* ordered NbW₀.₅Mo₀.₅S₄ (Pmm2), biaxially strained by +2% in the (010) plane, cell otherwise fixed: r²SCAN+D3(BJ) density of states N(E) averaged over approximately EF ± 0.4 eV 0.386 states/eV per atom, E_strain 12.69 meV/atom, average of the two in-plane principal stresses (tension taken as positive) 5.145 GPa
* ordered Hf₀.₂₅Zr₀.₃₇₅Ti₀.₃₇₅N (P2/m), -1.5% (001) biaxial strain: PBEsol density of states N(E) averaged over approximately EF ± 0.4 eV 0.343 states/eV per atom, E_strain 10.69 meV/atom, average of the two in-plane principal stresses (tension taken as positive) -10.94 GPa
* MnFe₂Ni₉ (P-3m1), -3% (0001) biaxial strain: PBE density of states N(E) averaged over approximately EF ± 0.4 eV 0.808 states/eV per atom, spin polarisation in the vicinity of the Fermi level -30.82 %, largest local spin magnetic moment μ_spin 3.013 μB
* Be₁₂Ta (I4/mmm): LAK density of states N(E) averaged over approximately EF ± 0.4 eV 0.165 states/eV per atom